[r2SCAN+rVV10] Ir_4 on clean MgO(100), unreacted with the surface (remark: this method missed its lab check; the flat form isn't level): energy of the heaped or upright form less the flat-lying form = -0.97 eV
[LDA] monoclinic (P21/c) Hf0.5Zr0.5O2 with Ho on 6.25% of the cation sites and compensating vacancies on 1.56% of the O sites, stress-free, one quasi-random Hf15Zr15Ho2O63 cell (remark: not checked against measurements): pseudocubic short-axis length = 5.101 Å, pseudocubic lattice parameter bpc, with apc ≤ bpc ≤ cpc = 5.165 Å, longest pseudocubic lattice parameter = 5.255 Å
[r2SCAN-D4/SMD//B3LYP-D4] aqueous cleavage of the Al-N bond of Al(OH)2(H2O)-NHAl(OH)2(H2O) (a cluster model of AlN) by H2O2 (keeping its O-O bond), 3 further explicit waters, etchant at 1 mol/L, a path on which the metal first binds the new group (remark: this method missed its lab check; includes the metal's uptake of water; the metal may hold too few waters; forms with a further bridge, which can be much lower, were left out): Gibbs free energy change from the separated reactants to the product complex at 25 °C = -37.7 kJ mol⁻¹
[r2SCAN with semicore states] a-In₂O₃, O atom (bonded to 4 In at 2.08 to 2.26 Å), defect-free, quenched sample 1 (remark: such values missed their lab check; a learned potential made the glass): C_Q(¹⁷O) = 2.00 MHz
[ωB97M-V//ωB97X-D3(BJ)] the gas-phase dissociation TaO2(OH)⁻ → TaO(OH) + O⁻ (remark: not checked against measurements; spin-contaminated): D(0 K) = 7.41 eV
[ωB97M-V//ωB97X-D3(BJ)] gas-phase dissociative ionization e⁻ + AlMe2(NiPr2) → AlMe(NiPr2) + CH3⁺ + 2 e⁻ (remark: not checked against measurements): minimum energy thermochemically required for the reaction at 0 K = 13.43 eV
[transition-state theory on CCSD(T)//PBE0-D3(BJ)] gas-phase reaction PdCp2 + H2O → PdCp(OH) + CpH (remark: not checked against measurements; the saddle lies below the separated products; a ground state's spin is unsure; the barrier from the reactants' complex may be much higher): log10(k′/s⁻¹), with k′ the pseudo-first-order rate constant at 100 Pa co-reactant and 200 °C = -11.2, log10(k′/s⁻¹), with k′ the pseudo-first-order rate constant at 100 Pa co-reactant and 300 °C = -8.7, log10(k′/s⁻¹), with k′ the pseudo-first-order rate constant at 100 Pa co-reactant and 400 °C = -7.0
[ωB97M-V/SMD//B3LYP-D4] the aqueous cleavage of the Ga-N bond of Ga(OH)2(H2O)-NHGa(OH)2(H2O) (a cluster model of GaN) by NH2OH (by its O), 3 further explicit waters, etchant at 1 mol/L, a path on which the metal first binds the new group (remark: this method missed its lab check; the metal has fewer neighbors than in many solids, so may react far more easily than its film; the metal may hold too few waters; ωB97M-V's barriers on metals are below measured ones; forms with a further bridge, which can be much lower, were left out): gas-phase ΔEel part of the activation Gibbs energy at 25 °C = 28.7 kJ mol⁻¹, continuum solvation contribution to the Gibbs energy of activation at 25 °C = 32.3 kJ mol⁻¹, zero-point energy contribution to the Gibbs free energy of activation at 25 °C = -4.3 kJ mol⁻¹, thermal enthalpy contribution to ΔG‡ at 25 °C = -0.4 kJ mol⁻¹, -TΔS term in the Gibbs free energy barrier at 25 °C = 1.4 kJ mol⁻¹